First-principles data

We ran DFT (r2SCAN) on V_O + F near the HfO₂/GaN(0001) interface (interface 1, GaN (0001) (Ga face)/amorphous HfO₂, d = 0.8 Å into the HfO₂) (remark: one site in one model; includes a wider rearrangement of the stack; a lower structure may be missing; not checked against measurements) and found that its F binding energy, E_F at the top of the GaN valence band, reference interstitial F 4.2 Å into amorphous HfO₂, positive when bound is 2.71 eV and its E_b,F (positive if bound) w.r.t. interstitial F 4.2 Å into amorphous HfO₂ at E_F = GaN mid-gap is 2.71 eV.